DFT-PBEsol run on AlGaIn2N4 [C2, No. 5] (remark: doubtful: it relaxed to a cell whose proportions differ from the given one's by over 8%) finished: volume per atom = 13.0 Å³/atom